r²SCAN+rVV10 run on pristine Cu(111), full inhibitor layer of methanesulfonic acid (bound by MeSO3H → CH3SO3* + ½ H2), A = 1.48 nm², θ = 5.4 molecules nm⁻² (remark: this method missed its lab check on layers' densities and losses) finished: mean reaction energy, ΔE_rxn, per molecule = -1.23 eV, ΔE for re-adding the most weakly bound molecule to the layer = -1.09 eV
ωB97M-V//r²SCAN+rVV10 run on amorphous MoO3 slab with a surface OH density of 4.1 per nm², modeling the native oxide on molybdenum, full inhibitor layer of ethanol (bound by EtOH + OH* → C2H5O* + H2O), A = 1.46 nm², θ = 3.4 molecules nm⁻² (remark: r2SCAN+rVV10 missed its lab check on layers' densities and losses; one patch of a glass that a learned potential made) finished: mean reaction energy, ΔE_rxn, per molecule = -0.09 eV, ΔE for re-adding the most weakly bound molecule to the layer = -0.08 eV
optB88-vdW//r²SCAN+rVV10 run on amorphous Si3N4 with 4.3×10¹⁴ cm⁻² NH2 and 4.3×10¹⁴ cm⁻² NH, full inhibitor layer of pivalic acid (bound by tBuCOOH + NH2* → C5H9O2* + NH3), A = 1.16 nm², θ = 3.4 molecules nm⁻² (remark: r2SCAN+rVV10 missed its lab check on layers' densities and losses; one patch of a glass that a learned potential made; the slab has a lower form) finished: mean reaction energy, ΔE_rxn, per molecule = -0.76 eV, ΔE for re-adding the most weakly bound molecule to the layer = -0.53 eV
RPBE//r²SCAN+rVV10 run on bare Ru(0001), full inhibitor layer of butyl(dimethylamino)dimethylsilane (bound by SiMe2(nBu)(NMe2) → SiC8H20N* + ½ H2), 1.57 nm² cell, 1.9 molecules per nm² (remark: r2SCAN+rVV10 missed its lab check on layers' densities and losses) finished: mean reaction energy, ΔE_rxn, per molecule = 1.16 eV, ΔE for re-adding the most weakly bound molecule to the layer = 1.63 eV
optB88-vdW//r²SCAN+rVV10 run on bare Mo(110), full inhibitor layer of 3-hexyne (bound by hexyne → C6H9* + ½ H2), 1.54 nm² cell, 3.3 molecules per nm² (remark: r2SCAN+rVV10 missed its lab check on layers' densities and losses) finished: mean reaction energy, ΔE_rxn, per molecule = -2.96 eV, ΔE for re-adding the most weakly bound molecule to the layer = -2.31 eV
HSE06-D3(BJ)//r²SCAN+rVV10 run on Cl-terminated α-cristobalite SiO2(101) (4.9 Cl/nm²), full inhibitor layer of aniline (bound by aniline + Cl* → C6H6N* + HCl), A = 1.63 nm², θ = 4.9 molecules nm⁻² (remark: r2SCAN+rVV10 missed its lab check on layers' densities and losses; this layer may not form) finished: mean reaction energy, ΔE_rxn, per molecule = -0.09 eV, ΔE for re-adding the most weakly bound molecule to the layer = -0.16 eV
HSE06-D3(BJ)//r²SCAN+rVV10 run on a-HfO2 with a surface OH coverage of 6.7 per nm², full inhibitor layer of butylphosphonic acid (bound by BuPO3H2 + OH* → PC4H10O3* + H2O), A = 1.19 nm², θ = 3.3 molecules nm⁻² (remark: r2SCAN+rVV10 missed its lab check on layers' densities and losses; one patch of a glass that a learned potential made; sensitive to the site; some protons have moved) finished: mean reaction energy, ΔE_rxn, per molecule = -1.95 eV, ΔE for re-adding the most weakly bound molecule to the layer = -1.53 eV
RPBE//r²SCAN+rVV10 run on clean (100) surface of TiN, full inhibitor layer of methanesulfonic acid (bound by MeSO3H → CH3SO3* + ½ H2), A = 1.78 nm², θ = 5.6 molecules nm⁻² (remark: r2SCAN+rVV10 missed its lab check on layers' densities and losses) finished: mean reaction energy, ΔE_rxn, per molecule = -1.15 eV, ΔE for re-adding the most weakly bound molecule to the layer = -0.28 eV
rev-vdW-DF2//r²SCAN+rVV10 run on hydroxylated h-La2O3(0001) with 10.0 OH nm⁻², full inhibitor layer of aniline (bound by aniline + OH* → C6H6N* + H2O), A = 1.20 nm², θ = 3.3 molecules nm⁻² (remark: r2SCAN+rVV10 missed its lab check on layers' densities and losses; sensitive to the site; the full layer is unfavourable at 200 °C and 100 Pa; the slab has a lower form) finished: mean reaction energy, ΔE_rxn, per molecule = 0.44 eV, ΔE for re-adding the most weakly bound molecule to the layer = 0.74 eV
HSE06-D3(BJ)//r²SCAN+rVV10 run on amorphous TiO2 with 4.1 OH per nm², full inhibitor layer of acetylacetone (enol) (bound by Hacac + OH* → C5H7O2* + H2O), 1.46 nm² cell, 2.0 molecules per nm² (remark: r2SCAN+rVV10 missed its lab check on layers' densities and losses; one patch of a glass that a learned potential made; sensitive to the site) finished: mean reaction energy, ΔE_rxn, per molecule = -0.62 eV, ΔE for re-adding the most weakly bound molecule to the layer = -0.16 eV
optB88-vdW//r²SCAN+rVV10 run on amorphous Al2O3 with 7.2 OH per nm², full inhibitor layer of trichloro(propyl)silane (bound by Si(nPr)Cl3 + H* → SiC3H7Cl2* + HCl), 1.11 nm² cell, 2.7 molecules per nm² (remark: r2SCAN+rVV10 missed its lab check on layers' densities and losses; one patch of a glass that a learned potential made; the slab has a lower form) finished: mean reaction energy, ΔE_rxn, per molecule = -1.08 eV, ΔE for re-adding the most weakly bound molecule to the layer = -1.06 eV
rev-vdW-DF2//r²SCAN+rVV10 run on bare (001) face of TiSi2 in the C54 structure (Strukturbericht notation), full inhibitor layer of butanethiol (bound by BuSH → C4H9S* + H*), A = 1.57 nm², θ = 5.1 molecules nm⁻² (remark: r2SCAN+rVV10 missed its lab check on layers' densities and losses; the slab has a lower form) finished: mean reaction energy, ΔE_rxn, per molecule = -1.82 eV, ΔE for re-adding the most weakly bound molecule to the layer = -1.34 eV